DFT results

Zn₂AgSc (space group Fm-3m), Hf_Sc, 1 in 8 by r²SCAN+SOC -> average DOS within approximately ±0.4 eV of the Fermi level 0.341 states/eV per atom
Ga₂Ta₃Zr (110) surface (space group Fmm2), 6.7 Å film by DFT-r2SCAN -> γ_surf 2.35 J/m2
Al₂PdPtBa (space group Cmme), Rb_Ba, 1 in 6 by DFT-PBEsol -> average DOS within approximately ±0.4 eV of the Fermi level 0.558 states/eV per atom
InScS₂ (space group P6₃/mmc), Sb_S, 1 in 16 by AM05 (remark: doubtful: the cells may differ in a second way, such as a distortion that only some of them made, so their differences needn't come from the stated change) -> calculated widest DOS gap near the Fermi level E_F 0.438 eV, calculated HOMO-LUMO gap 0.000 eV
NiAu2Sn4 (space group C2/m) by SG4 -> calculated electronic band gap 0.00 eV
Ba2SrO3 (space group Fddd) by DFT-PBEsol -> arithmetic mean of the Voigt and Reuss shear moduli 42.46 GPa, E_Hill 108.4 GPa, Hill-averaged Poisson ratio 0.277
Pd₂PuSi₂ (100) surface (space group I4/mmm), 6.1 Å film by MACE-MPA-0 (machine-learned potential) (remark: not the ground state) -> γ_surf 1.31 J/m2
Ta3WSe8 (space group Cm), sheet, 1 layer by rVV10 -> average DOS within approximately ±0.2 eV of the Fermi level 0.516 states/eV per atom
Ta₂NiO₆ (100) surface (space group P4₂/mnm), 7.1 Å film by r²SCAN+rVV10 -> maximum local spin moment 1.684 μB
RuO2 (space group Pa-3) by HLE17 -> average DOS within approximately ±0.4 eV of the Fermi level 0.559 states/eV per atom
W₂Nb₂Se₇Te (space group P1), I_Se (site 3 of 7), 1 in 14 by optB88-vdW -> average DOS within approximately ±0.4 eV of the Fermi level 0.430 states/eV per atom
NiRb₂Br₄Cl₂ (101) surface (space group I4/mmm), 11.6 Å film by SG4 -> E_vac − E_CBM 5.55 eV
Zn5HgS6 (space group P1) by PET-MAD-S 1.6+D3(BJ) (machine-learned potential) -> arithmetic mean of the Voigt and Reuss shear moduli 37.45 GPa, E_Hill 97.44 GPa, maximum zone-centre phonon frequency ω_max of the modelled cell 368.5 1/cm, Hill-averaged Poisson ratio 0.301, polycrystalline longitudinal sound velocity 4.914 km s⁻¹, transverse elastic wave velocity in the polycrystal 2.623 km s⁻¹
Ir₂NbYSb₂ (100) surface (space group Pmn2₁), 8.9 Å film by DFT-r2SCAN -> average distance from each atom to its closest neighbor 2.613 Å, z_max − z_min of the slab's atomic positions 7.076 Å, shortest nearest-neighbor distance 2.469 Å
In₄Be₂SiGeN₈ (space group Amm2) by SevenNet-0 (machine-learned potential) -> cell volume per atom 12.3 A^3/atom
Zr3O (space group P6322), Nb substituting for Zr, 1 in 18 by AM05 (remark: doubtful: it includes the strain energy of another functional's geometry) -> substitution energy 0.77 eV
NiPd₂Pt₂Fe₄, (100)-oriented film, about 11 Å thick (on the ordered crystal's own axes), with Mn for the outermost Pd by DFT-HSE06 -> calculated electronic band gap 0.00 eV
Ru₅WSi₄ (space group P4/mmm) by rev-vdW-DF2 -> E_form -0.45 eV/atom
GaAuY₄O (space group P2₁/m), neutral Au_Ga, 28-atom cell, from the pure elements by optB88-vdW (remark: doubtful: it includes the strain energy of another functional's geometry) -> E_form -0.47 eV
ZnAgAu₂ (space group P4/mmm) by rVV10 -> average DOS within approximately ±0.2 eV of the Fermi level 0.274 states/eV per atom, average electron speed at the Fermi level 10.53 10⁵ m/s
Ga₆Sr (space group P4/mmm), neutral Srᵢ, 28-atom cell by WC -> average DOS within approximately ±0.4 eV of the Fermi level 0.286 states/eV per atom
Cu₃AsS₄ (space group P-43m), Te_S, 1 in 16 by PET-OMAD-S (machine-learned potential) -> substitution energy 0.73 eV
CoTa₄Si (space group I422) by HISS+SOC -> calculated electronic band gap 0.00 eV
Ta₂S₃ (space group P6₃22), Nb_Ta (site 1 of 3), 1 in 24 by PET-OMat-S (machine-learned potential) -> substitution energy -0.12 eV
Ni₂PdP (001) surface (space group Cmcm), 13.0 Å film by DFT-r2SCAN -> average DOS within approximately ±0.2 eV of the Fermi level 0.530 states/eV per atom
full-Heusler GaMnCo₂, Ir_Ga, 1 in 8 by r²SCAN+rVV10 -> average DOS within approximately ±0.4 eV of the Fermi level 0.728 states/eV per atom, spin polarization near the Fermi level 4.83 %, total magnetization of the cell 40.79 μB, maximum local spin moment 3.117 μB
Cd2Zn3S4Se (space group Imm2) by DFT-r2SCAN -> hole effective mass m_h* harmonically averaged over directions 0.416 m_e
Cu₂RbBr₃ (space group Cmcm), neutral Cuᵢ, 24-atom cell by EV93 -> total magnetization of the cell 0.978 μB, maximum local spin moment 0.180 μB
GaZn₃Ca (100) surface (space group I4mm), 4.2 Å film by DFT-r2SCAN -> average distance from each atom to its closest neighbor 2.582 Å, z_max − z_min of the slab's atomic positions 2.725 Å, shortest nearest-neighbor distance 2.455 Å
Rb4K2Fe2O5 (space group Cm) by HLE16 -> maximum local spin moment 3.432 μB
Cu2Sb-type AlMnGe (space group P4/nmm), Ni_Ge, 25% Ni by MS-B86bl -> average DOS within approximately ±0.4 eV of the Fermi level 0.438 states/eV per atom, spin polarization near the Fermi level -14.06 %, total magnetization of the cell 8.785 μB, maximum local spin moment 2.205 μB
BaNi4O8 (space group R-3m), Si substituting for O (site 1 of 2), 1 in 16 by r²SCAN+rVV10 (remark: doubtful: it includes the strain energy of another functional's geometry) -> substitution energy -3.09 eV